First-principles data

Formula & Space group & Functional & Result \\
\hline
Mn2Fe3Ga3 & Pmmm & r2SCAN & log moment slope with log volume 1.01; hydrostatic bulk modulus 114 GPa \\
RuIrGaAl & F-43m & r2SCAN & states at Fermi level with spin-orbit coupling 0.27 per eV per atom \\
CaY4Al5 & P4/mmm & r2SCAN & shear modulus 36.4 GPa; Young's modulus 90.4 GPa; Poisson ratio 0.24; density 3.71 g/cm³; hydrostatic bulk modulus 58.7 GPa; universal anisotropy index 3.8 \\
Sc4Rh3Ga & P4/mmm & r2SCAN & nearest neighbours (Sc–Rh) 2.77 Å; nearest neighbours (Sc–Ga) 2.88 Å \\
Co2Pt & I41/amd & r2SCAN & net magnetic moment 1.42 μB/atom \\
UTiCl6 & C2/m & r²SCAN+U+rVV10 & volume 26.5 Å³/atom \\
C8H6Br4 & P-1 & r²SCAN+rVV10 & hole mass (at 16° from [011]) 1.7 m_e; hole mass (at 5° from [11−1]) 3.0 m_e; hole mass (at 19° from a) 11 m_e \\
Zr2WZn & P4/mmm & r2SCAN & absorption of a small sphere in water (400 to 700 nm) 11 μm²/μm³; absorption of a small sphere in water (700 to 1350 nm) 6.6 μm²/μm³ \\
Zr2ZnIn5 & Pbam & r2SCAN & plasma frequency 5.11 eV; rms Fermi velocity 7.79 ×10⁵ m/s; resistivity times mean free path 16.0 ×10⁻¹⁶ Ω m²; lowest plasma frequency 4.98 eV; highest plasma frequency 5.28 eV; resistivity times mean free path along best axis 15.6 ×10⁻¹⁶ Ω m² \\
LiSGaF (LiSrGaF6) & P-31c & r²SCAN + spin-orbit coupling & valence spin splitting 0.00 meV; valence spin splitting coefficient α 0.00 eV Å; conduction spin splitting 0.00 meV; conduction spin splitting coefficient α 0.00 eV Å \\
Cs2NpS2Cl2 & I4/mmm & r²SCAN+rVV10 & net magnetic moment 0.00 μB/atom \\
AlP3N3HBr4Cl6 & P-1 & r²SCAN+rVV10 shifted to the HSE06 gap & refractive index at long wavelengths 1.74; electronic permittivity 3.04; refractive index at 589 nm 1.77; birefringence at long wavelengths 0.068; birefringence at 589 nm 0.076; Abbe number 39 \\